Simulation summary

| compound | symmetry | functional | calculated band gap [eV] |
|---|---|---|---|
| AlGa₂N₂Sb | Cm, no. 8 | HSE12s | 0.00 |